DFT results

crystal, space group, method, compression modulus [GPa], lab value
W2C, P-31m, r²SCAN, 354, -
cubic MgWRu2, No. 225, r²SCAN, 246, -
monoclinic OsAsP, No. 10, r²SCAN, 199, -
L12 TiZn3, No. 221, r²SCAN, 112, -
monoclinic SrMg2Ga2N4, No. 12, r²SCAN, 127, -
cubic Cr2Re, No. 227, r²SCAN, 320, -
monoclinic Li3Cu(CO3)(PO4), No. 11, r2SCAN+U, 81, -
Ca3N2, R-3c, r²SCAN, 77, -
orthorhombic Sr3Pd4As4, No. 71, r2SCAN+rVV10, 83, -
monoclinic CAsON2S2F5, No. 14, r2SCAN+rVV10, 17, -
Bi2Cu4O5, Pnna, r²SCAN, 55, -
tetragonal Fe2Ni3, No. 139, r²SCAN, 200, -
cubic Ru2BeGe, No. 225, r2SCAN+rVV10, 253, -
rhombohedral Zr2Cu2Be15, No. 166, r²SCAN, 135, -
zinc blende boron phosphide, No. 216, r2SCAN+U+rVV10, 171, bulk modulus = 172 GPa
tetragonal SrSn3, No. 139, r²SCAN, 42, -